Calculated properties

Br$_{3}$CuFr$_{4}$ (space group Cmmm)
functional: r2SCAN meta-GGA
median optical transition energy E$_{med}$: 7.547 eV

F$_{6}$GaInPb (space group P312), at the lattice parameters of InCdGaF$_{6}$
functional: r2SCAN meta-GGA
median optical transition energy E$_{med}$: 7.209 eV

K2PdF3Cl (space group Amm2)
functional: r2SCAN meta-GGA
median optical transition energy E$_{med}$: 9.698 eV

Sr5BiPO2 (space group Cm), on the lattice of Ba5BiPO2
functional: DFT (PBEsol)
median optical transition energy E$_{med}$: 2.809 eV

tetragonal Bi$_{4}$O$_{12}$Ti$_{3}$, P = 2.5 GPa
functional: r2SCAN meta-GGA
median optical transition energy E$_{med}$: 6.107 eV

AlBiSe (space group Pnma), at the lattice parameters of AlBiTe
functional: DFT (PBEsol)
remark: doubtful: it relaxed to a cell whose proportions differ from the given one's by over 8%
median optical transition energy E$_{med}$: 3.136 eV

N (space group P63/mmc), at 0.5 GPa
functional: r2SCAN+D3(BJ)
median optical transition energy E$_{med}$: 11.90 eV

NaSSeY (space group R3m), +3% shear, axes [0001] and [1$\bar{1}$00]
functional: DFT-LDA
median optical transition energy E$_{med}$: 5.376 eV

O$_{3}$Sb$_{2}$ (space group R$\bar{3}$c)
functional: r2SCAN-L
median optical transition energy E$_{med}$: 5.704 eV

monoclinic Ba$_{2}$BiO$_{6}$Ta, under uniaxial strain of -0.75% in the [001] direction
functional: G0W0+BSE
median optical transition energy E$_{med}$: 6.577 eV

Br$_{4}$CdNa$_{2}$ (space group Cmmm), under uniaxial strain of -2.25% in the [001] direction
functional: DFT (PBEsol)
median optical transition energy E$_{med}$: 7.804 eV
strain-induced change in total energy: 1.672 meV atom⁻¹
stress along the uniaxial loading direction (positive for tension): -0.746 GPa

BiCsSr (space group P4/nmm), P = 1 GPa
functional: mBJ
median optical transition energy E$_{med}$: 3.753 eV

CdCu$_{2}$Se$_{4}$Si (space group I$\bar{4}$2m), at the lattice parameters of Cu$_{2}$CdGeSe$_{4}$
functional: r2SCAN meta-GGA
median optical transition energy E$_{med}$: 4.374 eV

P$_{4}$S$_{3}$Se$_{2}$ (space group C2/c), at the lattice parameters of As$_{4}$Se$_{2}$S$_{3}$
functional: r2SCAN+rVV10
median optical transition energy E$_{med}$: 4.510 eV

CsKCa2Sb2 (space group P4mm)
functional: MVS
median optical transition energy E$_{med}$: 4.298 eV

Br$_{6}$Ge$_{2}$Sn (space group C2/m)
functional: mTASK
median optical transition energy E$_{med}$: 6.309 eV